Computed values

Hf_Ni defect 2.1 Å beneath the Al/Ni-terminated (110) surface of NiAl by RPBE on rescaled rev-vdW-DF2 geometries (remark: the same calculation in rev-vdW-DF2 missed its lab check on pure metals) → energy to replace one nickel atom with hafnium, using solid hafnium and ferromagnetic solid nickel as reservoirs 1.89 eV, ΔE_seg (this site minus the equivalent site at 4.2 Å depth) -0.45 eV
gaseous Nb(OH)⁻, quartet, anion of: hydroxoniobium by ωB97X-D3(BJ) → Hirshfeld atomic charge of Nb -0.65 e, Hirshfeld charge on the OH ligand -0.35 e, Hirshfeld spin density on Nb 2.95, sum of Hirshfeld spin populations on O and H of the hydroxo ligand 0.05
F_O in amorphous In-Ga-Zn-O (In:Ga:Zn = 2:2:1) by r2SCAN meta-GGA (remark: a learned potential made the glass; not checked against measurements; some sites trap no further electrons; some of its traps are shallow in r2SCAN, and may ionise in a larger cell) → σ of ε(+1/-1) over sites 0.25 eV
a-InGaZnO₄ model prepared by cooling at 3 K/ps, Zn atom (bonded to 5 O at 1.98 to 2.26 Å), quenched structure 2, no defects by r2SCAN with semicore states (remark: such values missed their lab check; a learned potential made the glass) → ⁶⁷Zn quadrupole coupling constant (C_Q) 16.3 MHz
scission of surface-bound CHNH₂ into surface-bound NH₂ and CH on Ni(111) by harmonic transition-state theory on RPBE//rev-vdW-DF2 → log10 kf(200 °C) in s⁻¹ 5.2, log10 kf(300 °C) in s⁻¹ 6.7, log10 kf(400 °C) in s⁻¹ 7.7, log10 of the reverse rate constant in s⁻¹ at 300 °C, per site at unit coverages 2.3
interstitial H in a non-crystalline In-Ga-Zn mixed oxide (In:Ga:Zn = 3:2:1 by moles of metal), independent structural model 3 with 174 atoms by r2SCAN meta-GGA (remark: a learned potential made the glass; not checked against measurements) → mean energy over all O sites relative to the most stable form found, charge +1 0.88 eV, standard deviation of the energy over all O sites, charge +1 0.32 eV
amorphous In-Ga-Zn oxide (In:Ga:Zn = 3:1:2), In atom (bonded to 6 O; to 5 O without the defect; 2.71 Å from the defect) at interstitial H (charge +1; as a hydroxyl; nearest metals In at 2.6 Å, In at 2.6 Å, In at 2.7 Å, In at 3.1 Å and In at 3.3 Å) by r2SCAN meta-GGA (remark: such values missed their lab check, which had only other elements; a learned potential made the glass) → quadrupole coupling constant C_Q of ¹¹⁵In 143 MHz, asymmetry ηQ of the quadrupole coupling tensor 0.28
amorphous 2:1:1 indium-gallium-zinc oxide, O atom (of a hydroxyl; neighbours Zn at 1.96 Å (which has 4 O), In at 2.22 Å (6 O); H at 0.968 Å; 0.97 Å from the defect) at interstitial H (charge -1; as a hydroxyl; nearest metals Zn at 2.4 Å, Ga at 2.9 Å, In at 2.9 Å, In at 2.9 Å and In at 3.0 Å) by LAK ΔSCF on r2SCAN geometries (remark: a learned potential made the glass; it may ionize in a larger cell; metals trap two of the electrons, and in HSE06 such forms are almost never as stable as charge +1; without the cell's charged background, about 0.2 eV higher per unit of positive charge) → EB(O 1s) − ⟨EB(O 1s, defect-free film)⟩ 0.39 eV